optB88-vdW//r2SCAN+rVV10 predicts that the reaction O-H* + MoO2Cl2 → O-MoO2Cl* + HCl at a full inhibitor layer of 1,3-diisopropylimidazol-2-ylidene (bound by IiPr → IiPr*; 0.9 per nm²) on amorphous Al2O3 with 7.2 OH per nm² (1.11 nm² cell) (remark: not checked against measurements; one patch of a glass that a learned potential made; the slab has a lower form) has a transition-state energy (relative to the separated reactants) of -1.11 eV, an activation barrier (from the adsorbed state) of 0.71 eV, a reaction energy (from the separated reactants to the adsorbed products) of -1.84 eV and a reaction energy (from the separated reactants to the separated products) of -1.11 eV.
B3LYP-D4/C-PCM gives the third intermediate in the aqueous cleavage of the Si-N bond of Si(NH2)2F-NHSiH3 (a cluster model of silicon nitride) by water (6 further explicit waters, in pure water, associative path; at this point: adduct) a Si-N distance (bond to the leaving group) of 1.731 Å, a Si-O distance (new bond) of 1.684 Å and an angle between the new bond and the bond to the leaving group of 118 degrees.
RPBE//rev-vdW-DF2 predicts that Al(Me-amd)(CH3) adsorbed on Rh(111) (Me-amd: N,N'-dimethylacetamidinate) (remark: the same calculation in rev-vdW-DF2 missed its lab check) has a formation energy (against Al(s), CH4(g), NH3(g) and H2(g)) of 4.34 eV.
HSE06 on r2SCAN geometries gives 1/3[-12-10](10-10) slip in ZnO (zinc monoxide) (P63mc, #186) (interplanar spacing at the slip plane 1.83 Å, 3% compressive strain normal to the slip plane, work against the constant normal stress included) (remark: not checked against measurements) a unstable stacking fault energy (relaxed only along the normal) of 1256 mJ/m².
LAK ΔSCF on r2SCAN geometries gives an In atom (neighbours O at 2.12, 2.12, 2.14 and 2.27 Å; H at 1.78 and 2.34 Å; nearest metal Ga at 3.07 Å; 1.78 Å from the defect) at an O vacancy holding two H (charge 0; as two H on metals; the missing O was bonded to 2 In and 1 Ga; nearest metals Ga at 1.9 Å, In at 2.1 Å, In at 2.2 Å, Ga at 3.6 Å and In at 3.7 Å) in amorphous ternary oxide containing indium and gallium in a mole ratio of 1 to 1 (remark: not checked against measurements; a learned potential made the glass) a core-level In 3d binding-energy shift (relative to its element's mean in the defect-free film) of -0.14 eV.
rev-vdW-DF2 gives the reaction MoCp2Cl* + Al(CH3)3Cl* → Mo(CH3)Cp2Cl* + Al(CH3)2Cl* on Mo(110) (remark: this method missed its lab check; a pose with a barely broken bond is lower; close to its periodic image, so may depend on the cell's size; the barrier may be far too high, as the path may not begin at the reactant's lowest pose; only an estimate, as no saddle converged) an activation barrier from the separately adsorbed reactants of 2.19 eV.
RPBE//r2SCAN+rVV10 gives the etch step *AlCl2 + Cl2(g) → *AlCl2-Cl + Cl (on 1 Al and 1 N) (Cl2 splitting its Cl-Cl bond; once the site has reacted with 2 Cl2) on bare (10-10) facet of AlN (surface area of 0.93 nm² per cell) (remark: not checked against measurements) an adsorption energy before reaction (negative if bound) of -0.61 eV.
PBEsol on rescaled r2SCAN geometries gives a self-supporting film (orientation (100), thickness 3.06 nm) of Al3Sc (scandium trialuminide) (Pm-3m, #221) (15 atomic layers, symmetric Al termination) a density of states at the Fermi level of 0.307 states/(eV atom).
DD-PBE0 on HSE06 geometries gives Al on Ga's site next to a vacancy of Ga in β-Ga2O3 (C2/m) (charge -1, spin 1, on the Ga site with 4 O at a mean 1.84 Å and the Ga site with 4 O at a mean 1.84 Å, about C2h symmetry, nucleus: Ga with 6 O at 1.92 to 2.11 Å, 3.46 Å from the atom with the most spin, mean of 2 alike) a quadrupole coupling eQVzz/h of ⁶⁹Ga of 13.2 MHz and a net spin on the atom (in its Voronoi cell) of -0.001 electrons.
DD-RSH-CAM predicts that interstitial Si in AlSb (F-43m) (remark: a lower state may be missing; a charge may not be stable; this method missed its lab check on levels) has a zero phonon line (hole capture at charge 0) of 0.98 eV, a relaxation energy (hole capture at charge 0) of 0.28 eV, a mean phonon energy (hole capture at charge 0) of 25 meV, a lower bound on the Huang Rhys factor (hole capture at charge 0) of 11.4, a classical barrier to nonradiative capture (hole capture at charge 0) of 0.44 eV and an emission peak if radiative (hole capture at charge 0) of 0.70 eV.
scalar-relativistic r2SCAN gives an isolated pair of neutral Y and Au atoms (lowest electronic state found, positive if the Au end is positive) a dipole moment (1.4 Å apart) of -7.24 D, a dipole moment (1.5 Å apart) of -2.32 D, a dipole moment (1.6 Å apart) of -2.64 D, a dipole moment (1.8 Å apart) of 0.88 D, a dipole moment (2 Å apart) of 0.33 D and a dipole moment (2.2 Å apart) of -0.35 D.
DFT (r2SCAN) gives H_i in bixbyite indium sesquioxide (Ia-3, #206) a Bader charge of the H atom (defect charge +1) of 0.60 e.
RPBE at r2SCAN's lattice predicts that a nearest-neighbor C_Si–Al_Si pair in 4H-carborundum (4H polytype, -1 charge state, C1 symmetry) has a mean distance from C to 3 C neighbours (for the defect's C) of 1.653 Å.
r2SCAN+rVV10 predicts that the reaction MoO2Cl2 → MoO2Cl* + Cl* at a full inhibitor layer of CF3COOH (bound by CF3COOH → C2O2F3* + ½ H2; 5.6 per nm²) on TiN (100), bare (A = 1.78 nm² per cell) (remark: its electronic state is in doubt) has a Bader charge of the reacting Ti atom at the transition state of 2.04 e, a Bader charge of the reacting Mo atom at the transition state of 2.38 e and a Bader charge of the reacting Cl atom at the transition state of -0.57 e.
hybrid DFT (HSE06) gives Hf_Y in trigonal yttrium oxide fluoride (remark: a charge may not be stable; this method missed its lab check on levels) an emission width at 300 K (hole capture at charge 0) of 0.69 eV.
HSE06 on r2SCAN geometries predicts that an O atom (bonded to 4 In; 3.63 Å from the defect) at an O vacancy holding one H (charge +1; as H on metal; the missing O was bonded to 1 In and 2 Ga; nearest metals Ga at 1.8 Å, In at 2.0 Å, Ga at 2.7 Å, Zn at 3.2 Å and In at 3.3 Å) in amorphous In-Ga-Zn oxide (In:Ga:Zn = 2:1:1) (remark: such values missed their lab check; a learned potential made the glass) has a quadrupole coupling C_Q of ¹⁷O of -2.69 MHz.